{"compound": "NiAg", "space_group": "P-6m2", "method": "LDA", "cell volume per atom [Å^3/atom]": 13.1}